First-principles data

| crystal | symmetry | system | method | remark | result |
|---|---|---|---|---|---|
| MeNH2 adsorbed on β-Si3N4(0001) with 6.0 NH2 and 6.0 NH per nm² | - | adsorbed as the whole molecule, 0.67 per square nanometre | ωB97M-V//r2SCAN+rVV10 | not checked against measurements | E_slab+ads − E_slab − E_ads,free -0.34 eV |
| clean W(110) surface | - | reaction HfCl4 → HfCl3* + Cl* at a full inhibitor layer of acetic acid (bound by AcOH → C2H3O2* + ½ H2; 7.4 per nm²), 1.48 nm² surface unit cell, gas-phase pressure of 10 Pa | transition-state theory on r2SCAN+rVV10 | not checked against measurements; from a constrained structure, not a true saddle; the inhibitors move aside, over an unknown barrier; the top may be a constrained point on the way into the layer; with estimated vibrations | Arrhenius activation energy of the surface reaction starting from the adsorbed state at 250 °C 1.69 eV; log10 of the forward prefactor in s⁻¹ at 250 °C, with the adsorbed state as the initial state 13.1; log10 of the rate constant from the adsorbed state in s⁻¹ at 250 °C -3.2; log10 of the rate constant of the reverse reaction in s⁻¹ at 250 °C 8.7; base-10 logarithm of the per-site forward rate in s⁻¹ at 250 °C, assuming no reverse reaction -8.1 |
| S-doped InAs (F-43m, 5.6×10²⁰ cm⁻³, 3.12% of As sites substituted) | - | ordered neutral dopants, r2SCAN+rVV10 lattice parameters of the pristine host, spin-orbit coupling neglected | HSE06 on r2SCAN geometries | this method missed its lab check; the sampled k-points may miss some valleys | E_F − E_VBM 1.726 eV; increase in the optical gap ΔE_g,opt 1.454 eV; conduction-electron optical mass m_opt 0.235 m₀; unscreened free-carrier plasma energy 1.81 eV |
| gas-phase reaction [In(OtBu)3]2 → 2 In(OtBu)3 | - | - | ωB97M-V//PBE0-D3(BJ) | not checked against measurements | enthalpy change of dissociation at 298 K 248.1 kJ/mol; ΔG_r at 298 K and 1 bar 181 kJ/mol; ΔG_r at 500 K and 1 bar 135 kJ/mol; ΔG_r at 700 K and 1 bar 89 kJ/mol |
| reaction SiH2Cl2* → SiHCl2* + H* on Ni/Si-terminated NiSi(111) precovered with 1.9 acac per nm² | - | 1.54 nm² cell, acac: acetylacetonate | optB88-vdW//rev-vdW-DF2 | the same calculation in rev-vdW-DF2 missed its lab check on clean surfaces' barriers; it binds differently on the clean surface; the clean surface's cell may differ in width | difference in gas-referenced transition-state energy between the covered and clean surfaces (covered − clean) -0.24 eV |
| dissociative electron ionisation of an isolated C₂H₅I molecule giving neutral CH₃CHI, H⁺ and 2 outgoing electrons | - | parent molecule: iodoethane | CCSD(T)//ωB97X-D3(BJ) | - | E_th (thermochemical, 0 K) 17.77 eV |
| fluorinated (-111) surface of monoclinic HfO₂ with 18.3 F atoms per nm² | - | reaction Hf* + 4 F* + 2 Hhfac(g) → Hf vacancy + HfF2(hfac)2(g) + 2 HF(g) at a top Hf atom (originally bonded to already come out onto the surface, 6.3 Å from its site, and has 6 F), restructured surface, 1.31 nm² supercell | r2SCAN+rVV10 | this method missed its lab check on which materials etch; the surface has many rebuilt forms, and lower ones may exist; the surface is metastable, as it has a lower form | energy of the overall reaction per atom removed 2.33 eV |
| amorphous HfO₂ film surface with an areal OH density of 6.7/nm² | - | reaction [C6H5S]* + HfCp(NMe2)3 → NMe2* + [C6H5S]Hf(C5H5)(NMe2)2 (HfCp(NMe2)3 = (cyclopentadienyl)tris(dimethylamido)hafnium) at a full inhibitor layer of benzenethiol (bound by PhSH + OH* → C6H5S* + H2O; 4.2 per nm²), 1.19 nm² surface unit cell, gas-phase pressure of 10 Pa | transition-state theory on HSE06-D3(BJ)//r2SCAN+rVV10 | not checked against measurements; a higher saddle may lie on the way; from a constrained structure, not a true saddle; one patch of a glass that a learned potential made; with estimated vibrations | log10 of the rate constant from the adsorbed state in s⁻¹ at 250 °C -24.3 |
| Si(100)-(2×1), with one H on each dimer atom | - | etch step (*Si)2SiBr2 + HBr(g) → (*Si)SiBr3 + *SiH (HBr breaking the Si-Si back bond; once the site has reacted with 1 HBr), 1.18 nm² cell | r2SCAN+rVV10 | - | Δμ_⊥ per cell (initial surface → TS, outward positive) -0.25 e Å; charge q on the reacting Br at the TS geometry by Hirshfeld partitioning -0.23 e; charge q on the reacting H at the TS geometry by Hirshfeld partitioning -0.06 e; change in outward dipole moment per cell from the initial surface to the adsorbed products -0.08 e Å |
| amorphous InGaZnO4 of low density (4.75 g/cm³) | - | Zn atom (bonded to 4 O at 1.90 to 2.16 Å) (the lower in coupling of 2 such), defect-free, quenched sample 1 | HSE06 on r2SCAN geometries | such values missed their lab check; a learned potential made the glass | C_Q (e²qQ/h) of ⁶⁷Zn 26.8 MHz |
| gaseous Hf(OEt)3 | - | name: triethoxohafnium | ωB97M-V without VV10//ωB97X-D3(BJ) | - | net dipole moment 0.42 D |
| gaseous MoCpH(CO)3 | - | name: tricarbonyl(cyclopentadienyl)hydridomolybdenum | binary-encounter-Bethe (BEB) theory on Hartree-Fock orbitals with an ωB97M-V threshold | not checked against measurements; Hartree-Fock's electronic state may differ from DFT's | total electron-impact ionization cross section at 8 eV 0.0210 Å²; total electron-impact ionization cross section at 10 eV 0.544 Å²; total electron-impact ionization cross section at 12 eV 1.69 Å²; total electron-impact ionization cross section at 15 eV 3.52 Å²; total electron-impact ionization cross section at 20 eV 7.50 Å²; total electron-impact ionization cross section at 30 eV 14.6 Å² |
| carbon (C) | Fd-3m | compression ∥ [111], all other σ_ij = 0 | r2SCAN | - | E_strain at 12% compressive strain 397.8 meV/atom; E_strain at 14% compressive strain 560.9 meV/atom; E_strain at 16% compressive strain 758.5 meV/atom; E_strain at 18% compressive strain 993.1 meV/atom; E_strain at 20% compressive strain 1267.4 meV/atom; E_strain at 22% compressive strain 1583.8 meV/atom |
| Mg at the Rh/TiN coincidence phase boundary with (111) planes facing each other and Ti-terminated TiN | - | area per solute 1.00 nm², supercell with 16:13 surface cells, rotation angle 13.9°, in-plane strains in TiN of -0.4% and -0.4% | RPBE | not checked against measurements; an idealized interface, with no sites tried inside the TiN | energy change on moving the solute from a substitutional site in bulk Rh to the most stable segregation site -0.13 eV |
| molybdenum (Mo) | Im-3m | Bᵢ migration, path: the lowest for long-range travel | RPBE | the same calculation in PBEsol missed its lab check | migration volume ΔV_m = ∂E_m/∂P 0.7 Å^3; dE_m/dε for in-plane biaxial strain, (110) plane (ε > 0 in tension, min. over orientations) -63 meV/%; rate of change of the diffusion barrier with equibiaxial tensile strain in the (110) plane, highest value over orientations 92 meV/%; (∂E_m/∂ε)_min over orientations, uniaxial stress along [100], tension positive -74 meV/%; max. dE_m/dε over orientations (uniaxial stress ∥ [100], tensile ε > 0) 132 meV/% |
| zinc-blende AlP | F-43m | Ta on Al's site, neutral, 2 unpaired electrons, 1e20 defects/cm³ | r2SCAN + T-matrix and Boltzmann transport | this method missed its lab check; leaves out scattering by the defect's spin or reorientation | mode-averaged phonon-defect scattering rate at ν = 1 THz 1.7 ns⁻¹; mode-averaged phonon-defect scattering rate at ν = 1.5 THz 18 ns⁻¹; mode-averaged phonon-defect scattering rate at ν = 2 THz 300 ns⁻¹; mode-averaged phonon-defect scattering rate at ν = 3 THz 110 ns⁻¹; mode-averaged phonon-defect scattering rate at ν = 4 THz 91 ns⁻¹; mode-averaged phonon-defect scattering rate at ν = 6 THz 79 ns⁻¹ |
| hydroxylated m-ZrO₂(-111) with 4.5 bridging OH/nm² | - | reaction O-H* + HfCp(OMe)3 → O-Hf(OMe)3* + CpH (HfCp(OMe)3 = (cyclopentadienyl)trimethoxohafnium), 1.33 nm² surface unit cell | rev-vdW-DF2//r2SCAN+rVV10 | not checked against measurements | energy of the adsorbed products relative to the separated reactants -2.86 eV; reaction energy between isolated reactants and isolated products -2.26 eV; byproduct desorption energy, E_des 0.59 eV |
| h-boron nitride | - | hydrogen-for-nitrogen substitution (H_N) | DD-RSH-CAM | - | (0/2+) thermodynamic transition level above the valence band edge 2.09 eV; (0/2+) thermodynamic transition level below the conduction band edge 4.64 eV; (1-/0) thermodynamic transition level above the valence band edge 5.80 eV; (1-/0) thermodynamic transition level below the conduction band edge 0.93 eV |
| intermediate of the gas-phase oxygen transfer WO3 + CO → WO2 + CO2 | - | singlet state, after bond formation but before bond cleavage | r2SCAN-D4//ωB97X-D3(BJ) | not checked against measurements | ΔH_298 with respect to the isolated reactants -107.6 kJ/mol |
| substitutional Na on the Ta site in amorphous Ru₅₀Ta₅₀ | - | sample mean, one value per site | r2SCAN | not checked against measurements; a learned potential made the glass; only 1 site gave a value; sites were chosen for an easy hop of the host's atom | hopping barrier to a neighbouring vacant Ta site 0.23 eV |
| gaseous Mo(OMe) | - | name: methoxomolybdenum | ωB97M-V//ωB97X-D3(BJ) | - | multiplicity of the most stable spin state 6 |
| rhodium silicide (RhSi) | Pnma | Si excess of 0.2 at.% | r2SCAN + transition-state theory with r2SCAN vibrations | this method missed its lab check on diffusion in compounds; a lower path may exist | E_a of the net-transport (non-tracer) diffusivity of Si along b at 300 °C 1.93 eV; log₁₀(D_b / cm² s⁻¹) for net Si transport at 100 °C (non-tracer) -28.8; log₁₀(D_b / cm² s⁻¹) for net Si transport at 300 °C (non-tracer) -19.7; log₁₀(D_b / cm² s⁻¹) for net Si transport at 400 °C (non-tracer) -17.2; Arrhenius prefactor for net Si transport diffusivity (not tracer diffusivity) along b 0.002 cm²/s; b-axis diffusion activation volume of Si for net transport, not tracer diffusion 0.10 atomic volumes |
| wurtzite GaN with 41.7% Y on the cation sublattice | - | zero stress, one Ga₂₈Y₂₀N₄₈ special quasirandom structure (SQS), single-domain | PBEsol | the same calculation in r2SCAN+rVV10 missed its lab check | piezoelectric strain constant d33 26.6 pm/V; piezoelectric strain constant d31 -11.3 pm/V; piezoelectric strain constant d15 -6.4 pm/V; d33,f (clamped film, along c) 11.87 pm/V |
| gas-phase reaction ScCp2Me → ScCp2 + Me | - | - | a collision-limit estimate on PBE0-D3(BJ) | not checked against measurements | maximum possible log10 k∞ at 200 °C, k∞ in s⁻¹ -8.8; maximum possible log10 k∞ at 300 °C, k∞ in s⁻¹ -4.1; maximum possible log10 k∞ at 400 °C, k∞ in s⁻¹ -0.8 |
| reaction AlH2(EtCp)* → AlH2* + (EtCp)* on Al/Ir-terminated IrAl(110) | - | - | harmonic transition-state theory on rev-vdW-DF2 | this method missed its lab check on barriers; a bond is so stretched that an adsorbate may be little more than its pieces; the path may rise further; only an estimate, as no saddle converged | log10 of the reverse rate constant in s⁻¹ at 300 °C, per site at unit coverages 6.5 |
| 4H-SiC | P63mc | Ge on Si's site next to a vacancy of C, 4H polytype, charge -1, spin 1/2, on the hexagonal site of C and the hexagonal site of Si, about C1 symmetry, nucleus: C with 4 Si at 1.88 to 1.91 Å, 1.91 Å from the atom with the most spin | HSE06 | - | principal ¹³C hyperfine coupling constant of smallest magnitude 42.0 MHz; principal ¹³C hyperfine coupling constant of intermediate magnitude 42.6 MHz; largest-magnitude principal component of the carbon-13 HFC tensor 56.6 MHz; core-polarization contribution to the ¹³C isotropic hyperfine coupling constant -3.88 MHz |
| gaseous GaMe3(PH3) | - | name: trimethyl(phosphine)gallium | ωB97M-V//ωB97X-D3(BJ) | not checked against measurements | VIE 9.02 eV; adiabatic ionisation potential (AIP) 7.99 eV |
| gas-phase reaction SiMe3(NiPr2) → SiMe3(NHiPr) + propene | - | - | transition-state theory on CCSD(T)//PBE0-D3(BJ) | not checked against measurements | log10 k_uni (s⁻¹) in the high-pressure limit at 200 °C -18.2; log10 k_uni (s⁻¹) in the high-pressure limit at 300 °C -12.7; log10 k_uni (s⁻¹) in the high-pressure limit at 400 °C -8.9 |
| individual carbon atom on otherwise adsorbate-free W₂N(001) with a tetragonal β-Mo₂N-type lattice | - | - | rev-vdW-DF2 | the same calculation in r2SCAN+rVV10 missed its lab check on barriers; the adatom is metastable, as it's lower once it enters or rearranges the surface; the surface is metastable, as it has a lower form | lowest-barrier direction's hop activation energy 1.467 eV |
| H-transfer step CH₃CH₂OH(ad) + hfac(ad) → CH₃CH₂O(ad) + hfacH(ad) on the (0001) facet of Ru | - | Hhfac: hexafluoroacetylacetone (enol), hfac: hexafluoroacetylacetonate | rev-vdW-DF2 | not checked against measurements | reaction energy with each species adsorbed separately -0.28 eV |
| amorphous mixed oxide of indium, gallium and zinc in the atomic proportions 1:1:4 | - | O atom (bonded to 1 Ga and 2 Zn; 3.23 Å from the defect) at an O vacancy holding one H (charge -1; as H on metal; the missing O was bonded to 1 In and 3 Zn; nearest metals Zn at 1.6 Å, Zn at 1.8 Å, In at 2.0 Å, Zn at 2.1 Å and Zn at 3.5 Å) | r2SCAN | such values missed their lab check; a learned potential made the glass; it may ionize in a larger cell; metals trap two of the electrons, and in HSE06 such forms are almost never as stable as charge +1 | ¹⁷O quadrupole coupling constant (C_Q) 5.12 MHz; asymmetry parameter of the nuclear quadrupole interaction 0.35 |
| the gas-phase reaction HN(CH3)2 → CH3NCH2 + H2 | - | - | ωB97M(2)//PBE0-D3(BJ) | the same calculation in ωB97M-V missed its lab check on main-group barriers | one-step enthalpy of activation, 298 K 430.8 kJ/mol |